Calculated properties

With GW (G0W0@r2SCAN), we obtain for HgF [I4/mmm] (at 1 GPa) a calculated direct band gap of 4.146 eV. With r2SCAN+D3(BJ), we obtain for C6H2F4O2 [P21/c] (+2% biaxial strain in the (010) plane) a largest F–ligand distance in the first coordination shell of 1.340 angstrom and an ε_zz (z normal to the (010) plane) of -2.569 %. With PET-OMat-S (machine-learned potential), we obtain for Co10Cu2MoW3 [P4/mmm] an incompressibility of 237 GPa. With SCAN+rVV10, we obtain for SnZnCu2S4 [Pm] (remark: doubtful: it includes the strain energy of another functional's geometry) a ΔE relative to the Pmn21 configuration of 42.07 meV/atom. With rVV10, we obtain for C6H6BFO2 [P21/c] (+1% biaxial strain in the (010) plane) a strain-induced change in total energy of 0.227 meV/atom and an average in-plane stress (tensile positive) of 0.378 GPa. Calculations on GaBiSn2Se2S3 [Cm] (on the lattice of Sn2BiSbSe2S3) with HSE06 yield an absorption edge at α = 10 μm⁻¹ of 1.876 eV, a reflectivity at 589 nm of 45.26 %, a n(589 nm) of 4.972, an extinction coefficient at 589 nm of 0.819, a n(193 nm) of 1.334 and an extinction coefficient at 193 nm of 2.029. With HSE06, we obtain for SiO2 [P1] a calculated energy band gap of 7.50 eV. When SiO2 (quartz, P3121) is measured, the band gap is 9.0 eV (approximate). Calculations on VNbTaN3 [P3m1] with HSE06 yield a mean atomic volume of 9.9 Å3/atom. With PET-OMat-S (machine-learned potential), we obtain for Ga3PdCa2 [Fmmm] a mean atomic volume of 21.5 Å3/atom. Calculations on ZnCo2Y3 [P4/mmm] with r²SCAN (remark: without LO-TO splitting) yield a top zone-centre optical mode of 178 cm⁻¹. With HSE06, we obtain for Ge3Sn2SeTe4 [Imm2] (+1% biaxial strain in the (001) plane) a mean atomic volume of 29.1 Å3/atom. Calculations on Heusler Co2VSi with r²SCAN yield a density of states N(E) averaged over approximately E_F ± 0.2 eV of 0.636 states/eV per atom, a mean Fermi speed of 2.353 10⁵ m/s, a spin polarization near E_F of 99.69 %, a Hill-averaged shear modulus G_H of 110.3 GPa, a Young's modulus (Voigt–Reuss–Hill average) of 287.1 GPa and a second-order elastic constant C11 of 327.8 GPa. Calculations on ordered Hf0.75Zr0.25Fe2 [R3m] with r²SCAN yield a density of states N(E) averaged over approximately E_F ± 0.4 eV of 0.488 states/eV per atom, a spin polarization near E_F of 0.48 % and a highest spin magnetic moment among all atomic sites of 2.469 μ_B. Calculations on Cd3HgTe4 [Fmm2] (-0.75% uniaxial strain along [110]) with r²SCAN yield a hole effective mass (harmonic mean over directions) of 0.154 m₀. With PBEsol, we obtain for Nb3SnC [Cmcm] (+2% biaxial strain in the (100) plane) a calculated energy band gap of 0.00 eV. Calculations on NaHSe [P4/nmm] with rev-vdW-DF2 yield an enthalpy of formation of -0.55 eV atom⁻¹. In experiments on NaHSe (II, R-3m), the formation enthalpy is -27.8 kcal/mol, or -0.402 eV/atom. With r²SCAN, we obtain for Co5Mn4 [I4/mmm] a density of states N(E) averaged over approximately E_F ± 0.2 eV of 0.433 states/eV per atom, a spin polarization near E_F of -22.64 % and a highest spin magnetic moment among all atomic sites of 3.504 μ_B. With r²SCAN, we obtain for LaCa2PO6 [P21/c] an average of the 6 shortest interatomic distances from the P site of 1.736 angstrom. Calculations on MoAl6O12 [R-3] with PBEsol yield a Hill-averaged shear modulus G_H of 117.2 GPa, a Young's modulus (Voigt–Reuss–Hill average) of 300.0 GPa, a second-order elastic constant C11 of 379.2 GPa, a second-order elastic constant C12 of 134.4 GPa and a second-order elastic constant C13 of 164.5 GPa. With rMS-RPBEl, we obtain for MnNa2S2 [Ibam] (on the lattice of Na2CoS2) a net magnetization of 1.00 μB/atom. With MACE-MPA-0 (machine-learned potential), we obtain for Zn3Mg2Te2O3 [P1] a minimum optical phonon frequency ω_min at the Γ point (imaginary modes negative) of 73.19 cm⁻¹. With PBEsol+DMFT, we obtain for ScTiMn2Cu8Ga4 [I4/mmm] a largest paramagnetic-state d-shell local moment at long times of 3.526 μ_B and a maximum instantaneous local moment of a d shell of 3.666 μ_B. Calculations on In5CdPd2 [Amm2] (at 3 GPa) with r²SCAN (remark: doubtful) yield a lattice parameter along the a axis of 8.712 angstrom, a unit-cell edge length b of 3.822 angstrom, a c-axis length of 9.889 angstrom and a shortest Cd–neighbor distance in the first coordination shell of 2.833 angstrom. With PET-OMAD-S (machine-learned potential), we obtain for Mo2WSi2C5 [R3m] (remark: without LO-TO splitting) a top zone-centre optical mode of 762 cm⁻¹.